Calculated properties

a collision-limit estimate on CCSD(T)//PBE0-D3(BJ) predicts that the gas-phase reaction Ti(nBu)(NMe2)3 → Ti(NMe2)3 + nBu (remark: not checked against measurements) has an upper-bound log10 k(p→∞) at 200 °C, with k in s⁻¹ of -9.7, an upper-bound log10 k(p→∞) at 300 °C, with k in s⁻¹ of -4.4 and an upper-bound log10 k(p→∞) at 400 °C, with k in s⁻¹ of -0.7.
a collision-limit estimate on ωB97M-V//PBE0-D3(BJ) predicts that the gas-phase reaction IrCl(PF3)2 → Ir(PF3)2 + Cl (remark: not checked against measurements) has an upper-bound log10 k(p→∞) at 200 °C, with k in s⁻¹ of -29.4, an upper-bound log10 k(p→∞) at 300 °C, with k in s⁻¹ of -21.1 and an upper-bound log10 k(p→∞) at 400 °C, with k in s⁻¹ of -15.3.
a collision-limit estimate on PBE0-D3(BJ) predicts that the gas-phase reaction ScCl3(NCMe) → ScCl3 + MeCN (NCMe: acetonitrile) (remark: not checked against measurements) has an upper-bound log10 k(p→∞) at 200 °C, with k in s⁻¹ of 2.7, an upper-bound log10 k(p→∞) at 300 °C, with k in s⁻¹ of 5.2 and an upper-bound log10 k(p→∞) at 400 °C, with k in s⁻¹ of 7.0.
a collision-limit estimate on ωB97M-V//PBE0-D3(BJ) gives the gas-phase reaction NbCl4(OtBu) → NbCl4 + OtBu (remark: not checked against measurements) an upper-bound log10 k(p→∞) at 200 °C, with k in s⁻¹ of -16.1, an upper-bound log10 k(p→∞) at 300 °C, with k in s⁻¹ of -9.9 and an upper-bound log10 k(p→∞) at 400 °C, with k in s⁻¹ of -5.6.
a collision-limit estimate on ωB97M(2)//PBE0-D3(BJ) gives the gas-phase reaction HfCp2(NEt2)2 → HfCp2(NEt2) + NEt2 (remark: not checked against measurements) an upper-bound log10 k(p→∞) at 200 °C, with k in s⁻¹ of -13.2, an upper-bound log10 k(p→∞) at 300 °C, with k in s⁻¹ of -7.3 and an upper-bound log10 k(p→∞) at 400 °C, with k in s⁻¹ of -3.1.
a collision-limit estimate on ωB97M(2)//PBE0-D3(BJ) gives the gas-phase reaction Cr(iPr-fmd)3 → Cr(iPr-fmd)2 + iPr-fmd (iPr-fmd: N,N'-diisopropylformamidinato) (remark: not checked against measurements) an upper-bound log10 k(p→∞) at 200 °C, with k in s⁻¹ of -10.7, an upper-bound log10 k(p→∞) at 300 °C, with k in s⁻¹ of -4.9 and an upper-bound log10 k(p→∞) at 400 °C, with k in s⁻¹ of -0.9.
a collision-limit estimate on PBE0-D3(BJ) predicts that the gas-phase reaction P(SiMe3)3 → P(SiMe3)2 + SiMe3 (remark: not checked against measurements) has an upper-bound log10 k(p→∞) at 200 °C, with k in s⁻¹ of -14.9, an upper-bound log10 k(p→∞) at 300 °C, with k in s⁻¹ of -8.7 and an upper-bound log10 k(p→∞) at 400 °C, with k in s⁻¹ of -4.4.
a collision-limit estimate on ωB97M-V//PBE0-D3(BJ) predicts that the gas-phase reaction WFCl5 → WFCl4 + Cl (remark: not checked against measurements) has an upper-bound log10 k(p→∞) at 200 °C, with k in s⁻¹ of -3.8, an upper-bound log10 k(p→∞) at 300 °C, with k in s⁻¹ of -0.1 and an upper-bound log10 k(p→∞) at 400 °C, with k in s⁻¹ of 2.5.
a collision-limit estimate on PBE0-D3(BJ) gives the gas-phase reaction GeH2(NH2Me) → GeH2 + MeNH2 (remark: not checked against measurements) an upper-bound log10 k(p→∞) at 200 °C, with k in s⁻¹ of 4.5, an upper-bound log10 k(p→∞) at 300 °C, with k in s⁻¹ of 6.7 and an upper-bound log10 k(p→∞) at 400 °C, with k in s⁻¹ of 8.2.
a collision-limit estimate on PBE0-D3(BJ) gives the gas-phase reaction InH2Br → InHBr + H (remark: not checked against measurements) an upper-bound log10 k(p→∞) at 200 °C, with k in s⁻¹ of -13.5, an upper-bound log10 k(p→∞) at 300 °C, with k in s⁻¹ of -8.2 and an upper-bound log10 k(p→∞) at 400 °C, with k in s⁻¹ of -4.5.
a collision-limit estimate on ωB97M(2)//PBE0-D3(BJ) predicts that the gas-phase reaction Zr(NMe2)3(iPr-amd) → Zr(NMe2)3 + iPr-amd (iPr-amd: N,N'-diisopropylacetamidinato) (remark: not checked against measurements) has an upper-bound log10 k(p→∞) at 200 °C, with k in s⁻¹ of -29.8, an upper-bound log10 k(p→∞) at 300 °C, with k in s⁻¹ of -20.9 and an upper-bound log10 k(p→∞) at 400 °C, with k in s⁻¹ of -14.6.
a collision-limit estimate on ωB97M(2)//PBE0-D3(BJ) gives the gas-phase reaction SiMe3(acac) → SiMe3 + acac (acac: acetylacetonato) (remark: not checked against measurements) an upper-bound log10 k(p→∞) at 200 °C, with k in s⁻¹ of -25.6, an upper-bound log10 k(p→∞) at 300 °C, with k in s⁻¹ of -17.6 and an upper-bound log10 k(p→∞) at 400 °C, with k in s⁻¹ of -12.0.
a collision-limit estimate on ωB97M(2)//PBE0-D3(BJ) predicts that the gas-phase reaction SnMe3I → SnMe3 + I (remark: not checked against measurements) has an upper-bound log10 k(p→∞) at 200 °C, with k in s⁻¹ of -16.5, an upper-bound log10 k(p→∞) at 300 °C, with k in s⁻¹ of -10.8 and an upper-bound log10 k(p→∞) at 400 °C, with k in s⁻¹ of -6.7.
a collision-limit estimate on r2SCAN-D4//PBE0-D3(BJ) predicts that the gas-phase reaction SnMe3(NMe2) → SnMe3 + NMe2 (remark: not checked against measurements) has an upper-bound log10 k(p→∞) at 200 °C, with k in s⁻¹ of -6.8, an upper-bound log10 k(p→∞) at 300 °C, with k in s⁻¹ of -2.2 and an upper-bound log10 k(p→∞) at 400 °C, with k in s⁻¹ of 0.9.
a collision-limit estimate on ωB97M-V//PBE0-D3(BJ) predicts that the gas-phase reaction TiCl3(StBu) → TiCl3 + StBu (remark: not checked against measurements; unsure, as CCSD(T) disagrees) has an upper-bound log10 k(p→∞) at 200 °C, with k in s⁻¹ of -7.4, an upper-bound log10 k(p→∞) at 300 °C, with k in s⁻¹ of -2.7 and an upper-bound log10 k(p→∞) at 400 °C, with k in s⁻¹ of 0.5.
a collision-limit estimate on ωB97M-V//PBE0-D3(BJ) predicts that the gas-phase reaction Mn(CF3)(CO)5 → Mn(CO)5 + CF3 (remark: not checked against measurements) has an upper-bound log10 k(p→∞) at 200 °C, with k in s⁻¹ of -9.7, an upper-bound log10 k(p→∞) at 300 °C, with k in s⁻¹ of -4.8 and an upper-bound log10 k(p→∞) at 400 °C, with k in s⁻¹ of -1.4.